rhombohedral CaY₂SnO₆ (No. 146), (101̄0) in-plane biaxial strain of +3%; G0W0+BSE; refractive index at 589 nm including excitonic effects: 2.053
rhombohedral perovskite lanthanum gallate; HSE06+BSE; refractive index at 589 nm including excitonic effects: 2.180
tetragonal ordered Na₀.₅Li₁.₅Se (No. 115); HSE06+BSE; refractive index at 589 nm including excitonic effects: 2.368
orthorhombic strontium orthostannate (Sr₂SnO₄) (No. 64), (100) in-plane biaxial strain of -2%; HSE06+BSE; refractive index at 589 nm including excitonic effects: 2.008